Calculated properties

A nanosheet of Sn3S5Se (space group R3, no. 146) (2 layers thick) was studied in PBE+D3(BJ), where its cleaving energy equals 0.34 J/m2. A nanosheet of ordered W0.5Mo0.5S2 (space group Cm, no. 8) (1L nanosheet) was studied in PBE+D3(BJ), where its cleaving energy equals 0.54 J/m2. Within MACE-MPA-0+D3(BJ) (machine-learned potential), a nanosheet of BiSbSe2Te (space group R3m, no. 160) (1L nanosheet) is found to have a cleaving energy of 0.39 J/m2. Within CHGNet 0.3.0+D3(BJ) (machine-learned potential), a nanosheet of AlSe (space group C2/m, no. 12) (5 layers thick) is found to have a cleaving energy of 0.61 J/m2. A sheet of In2Te3 (space group R-3m) (1 layer) was studied in PBE+D4, where its cleaving energy equals 0.53 J/m2. Within PBE+D3(BJ), a nanosheet of CuSnO2 (space group P4mm, no. 99) (2 layers thick) is found to have a cleaving energy of 0.39 J/m2. A nanosheet of SnSSe (space group Cm, no. 8) (1L nanosheet) was studied in PET-OMAD-S+D3(BJ) (machine-learned potential), where its cleaving energy equals 0.54 J/m2. Within rVV10, a sheet of SnGeSb4Se4Te4 (space group Cm) (2 layers) is found to have a cleaving energy of 0.47 J/m2. Within SevenNet-l3i5+D3(BJ) (machine-learned potential), a sheet of In4TeSeS2 (space group Cm) (1 layer) is found to have a cleaving energy of 0.24 J/m2. Within DFT-LDA, a nanosheet of orthorhombic CuTe (2 layers thick) is found to have a cleaving energy of 0.21 J/m2. A nanosheet of AgScP2S6 (space group P-31c, no. 163) (1L nanosheet) was studied in r²SCAN+D3(BJ), where its cleaving energy equals 0.29 J/m2. Within PBE+D3(BJ), a sheet of NiNb2S5 (space group Cmcm) (2 layers) is found to have a cleaving energy of 0.49 J/m2.